Computed values

1. CoPtAl2 (P4/mmm): GGA-PBEsol (remark: doubtful: it includes the strain energy of another functional's geometry) formation energy -0.8 eV per atom